Calculated properties

crystal	symmetry	case	functional	specific surface energy [J m⁻²]
As2 Cu1 Nb1 Si2 Zr1	#129	(001)-oriented surface	r2SCAN	0.86